With r2SCAN+rVV10, we obtain for interstitial W in cubic magnesium cadmium telluride Mg3CdTe4 (P-43m, no. 215) (chemically ordered alloy) (remark: this charge state isn't settled) a distance from the W atom to its nearest neighbour, Cd (charge +2) of 2.90 Å and a distance from the W atom to its nearest neighbour, Cd (charge +1) of 2.86 Å.